First-principles data

Crystal; Space group; Method; Bulk modulus K [GPa]
YCu4Si2; I4/mmm; PET-OMat-S (machine-learned potential); 114
Sc2ZrAg3; P4/mmm; PBEsol; 101
Li2Ca2SbBi; P-6m2; PBEsol; 37
Ba2HgAuAs2; P-6m2; SevenNet-0 (machine-learned potential); 42
CaMg3H4As4; P2; PBEsol; 26
In3GaAs2Sb2; C2/m; HSE06; 60
Ti4RuPtSi4; C2/m; PBEsol; 181
BaMgAsH; P4/nmm; PET-MAD-S 1.6 (machine-learned potential); 38
Rb2Ga2SiGe; P-6m2; MACE-MPA-0 (machine-learned potential); 32
TaNbSSe3; P3m1; rVV10; 48
ScGaWO6; P-31c; PBEsol; 190
AgPtCu; P4/nmm; MACE-MPA-0 (machine-learned potential); 135
BeZn3S3Se; R3m; PBEsol; 79
ZrNbAlC; P-3m1; SevenNet-0 (machine-learned potential); 130
La2AuGe; Amm2; PET-OMat-S (machine-learned potential); 60
PtAuIn; Imma; PET-OMat-S (machine-learned potential); 111